Calculated properties

Calculations on a Zn atom (bonded to 5 O; 3.57 Å from the defect) at an O vacancy holding one H (charge -1; as H on metal; the missing O was bonded to 2 In and 1 Zn; nearest metals In at 2.0 Å, In at 2.1 Å, Zn at 2.7 Å, Zn at 3.5 Å and In at 3.6 Å) in a-InGaZnO4 at a low density of 5.53 g/cm³ with HSE06 on r2SCAN geometries (remark: such values missed their lab check; a learned potential made the glass; it may ionize in a larger cell; metals trap two of the electrons, and in HSE06 such forms are almost never as stable as charge +1) yield a ⁶⁷Zn quadrupole coupling C_Q (eQV_zz/h) of -18.1 MHz.